First-principles data

Formula  Space group  Case  Method  Remark  Result
monoclinic zirconium(IV) oxide  No. 14  Y–H complex (Y_Zr–H_i), charge +1, spin 1/2, about C1 symmetry, nucleus: O with 2 Zr at 2.03 to 2.10 Å and 1 Y at 2.16 Å, 2.74 Å from the atom with the most spin  DD-PBE0 on HSE06 geometries  a lower, rearranged state exists  isotropic ¹⁷O HFCC -2.21 MHz; ¹⁷O dipolar hyperfine coupling T (A∥ = a_iso + 2T) -2.57 MHz; N↑ − N↓ in the atom's Voronoi cell 0.013 electrons
monoclinic hafnium(IV) oxide  No. 14  In–In complex (In_Hf–In_Hf), charge -1, spin 1/2, about C1 symmetry, nucleus: O with 3 Hf at 2.04 to 2.15 Å, 2.74 Å from the atom with the most spin  r2SCAN on HSE06 geometries  this charge is never the stable one; in a test radical the isotropic part was over 25% off the all-electron value  isotropic ¹⁷O HFCC -12.8 MHz; ¹⁷O dipolar hyperfine coupling T (A∥ = a_iso + 2T) -11.4 MHz